Formula & System & Functional & Remark & ⁶⁷Zn C_Q [MHz] \\
\hline
amorphous InGaZnO4 (a-InGaZnO4) & Zn atom (bonded to 4 O and 1 H; to 5 O without the defect; 2.18 Å from the defect) at an O vacancy holding two H (charge 0; as two H on metals; the missing O was bonded to 1 In, 1 Ga and 1 Zn; nearest metals Ga at 1.9 Å, Zn at 2.3 Å, In at 2.5 Å, Ga at 2.8 Å and Ga at 3.1 Å) & HSE06 on r2SCAN geometries & such values missed their lab check; a learned potential made the glass; includes a lasting rearrangement of the glass & -31.0 \\